Crystal	Method	Remark	Result
Bi<sub>2</sub>S<sub>3</sub>(100) with a Co<sub>2</sub>FeGa(110) overlayer	r2SCAN+rVV10	-	shortest distance across 2.19 Å; interface dipole 0.13 eV
monoclinic ZrO<sub>2</sub>(111) with a ScSb(100) overlayer	r2SCAN+rVV10	-	shortest distance across 2.03 Å; interface dipole 0.77 eV
LiZn(100) with a ZrC(100) overlayer	r2SCAN+rVV10	-	work of separation 1.82 J/m²; shortest distance across 1.99 Å; contact potential 0.85 eV
TmOI(001)/InGaN<sub>2</sub>(010) [wurtzite (10-10)] heterojunction	r2SCAN+rVV10 with HSE06 band edges	4f levels left out	valence offset (film less substrate) -1.40 eV; conduction offset (film less substrate) 1.02 eV
monolayer phosphorene in contact with MoSi<sub>2</sub>(110)	r2SCAN+rVV10 with HSE06 band edges	this method failed a lab check: a barrier's change between two contacts, against spectra	electron barrier 0.524 eV; hole barrier 0.994 eV
interface of In<sub>0.4375</sub>Al<sub>0.1875</sub>Ga<sub>0.375</sub>As with In<sub>0.25</sub>Al<sub>0.75</sub>As (substrate: GaP<sub>0.375</sub>Sb<sub>0.625</sub>(001))	HSE06+SOC	-	electron barrier from the first layer into the second 0.591 eV; hole barrier from the first layer into the second 0.237 eV; calculated first layer's gap 0.973 eV; calculated second layer's gap 1.800 eV
amorphous Si<sub>0.7</sub>Zn<sub>0.3</sub>O<sub>1.7</sub> on 3C-SiC	dielectric-dependent PBE0	a learned potential made the glass; this method failed its lab check	calculated insulator gap 7.600 eV
amorphous HfO<sub>2</sub> covered by crystalline Ir<sub>3</sub>Zr	r²SCAN	a learned potential made the glass; this method failed its lab check	effective work function 4.530 eV
crystalline PdV on amorphous ZrO2 with 2 O/nm² between them	r2SCAN with HSE06 band edges	a learned potential made the glass; doubtful	hole barrier 3.837 eV
YSi on ZnTe(001)	r²SCAN	-	interface energy -0.23 J/m²
Pd(001) on a Hf-terminated SrHfO<sub>3</sub>(101) substrate	r2SCAN+rVV10 with HSE06 band edges	-	electron barrier 3.24 eV
P63/mmc CaIn2P2(0001) on Cmc21 Cs2S3(110)	r2SCAN+rVV10	-	work of separation 0.61 J/m²; shortest distance across 2.58 Å; interface dipole 1.72 eV
MoSi2N4 on Mo0.75W0.25Te2	r2SCAN+rVV10 with HSE06 band edges	this method failed a lab check: barrier for holes	hole barrier from the lower sheet into the upper 1.040 eV
CoAl(110) on a B-terminated ScB<sub>2</sub>(0001) substrate	r2SCAN+rVV10	-	work of separation 4.78 J/m²; work of adhesion (at most twice the metal's surface energy) 4.78 J/m²; contact angle 38 degrees; spacing 1.82 Å
Ti2AlN on InGaP2(001)	r2SCAN with HSE06 band edges	this method failed a lab check: a barrier's change between two contacts on one III–V crystal; this method failed a lab check: a barrier's change between two nitrides or other such compounds on Si or Ge	electron barrier 0.53 eV; hole barrier 1.20 eV
monolayer GaSe in contact with WSi<sub>2</sub>(110)	r2SCAN+rVV10	-	unrelaxed work of separation 0.627 J/m²; spacing 2.857 Å; work function of the contact 4.309 eV; change of vacuum level on adding the sheet -0.284 eV
RuO<sub>2</sub>/ZnTe(110)	r2SCAN with HSE06 band edges	this method failed a lab check: a barrier's change between two contacts on one III–V crystal; this method failed a lab check: a barrier's change between two nitrides or other such compounds on Si or Ge	electron barrier 1.49 eV; hole barrier 0.47 eV
V<sub>2</sub>AlC(0001) deposited on rhombohedral GeTe(11-20)	r2SCAN+rVV10 with HSE06 band edges	this method failed a lab check: a barrier's change between two metals on one substrate	electron barrier 0.41 eV
GdTaO<sub>4</sub>(010)/HfSiO<sub>4</sub>(110) heterojunction	r2SCAN+rVV10 with HSE06 band edges	4f levels left out	valence offset (film less substrate) 0.57 eV; conduction offset (film less substrate) -1.12 eV
Ru(10-11) with a cubic C(100) overlayer	r2SCAN+rVV10	this method missed its lab check	static permittivity of the film's bulk crystal along the normal 5.79; electronic permittivity of the film's bulk crystal along the normal 5.79
GaSe on HfS2	r2SCAN+rVV10 with HSE06 band edges	-	electron barrier from the lower sheet into the upper 1.509 eV
GaP(110)/InGaP<sub>2</sub>(112) [zincblende (110)] heterojunction	HSE06	not checked against measurements	valence offset (film less substrate) -0.21 eV; conduction offset (film less substrate) 0.21 eV
Fm-3m ErAs(100) on F-43m InAs(100)	r2SCAN+rVV10 with HSE06 band edges	this method failed a lab check: a barrier's change between two metals on one substrate; 4f levels left out	electron barrier -0.05 eV; hole barrier 0.34 eV
amorphous Al<sub>2</sub>O<sub>3</sub> covered by Ir<sub>3</sub>Al	r²SCAN	a learned potential made the glass	work function of the parted electrode 4.603 eV; unrelaxed work of separation 2.016 J/m²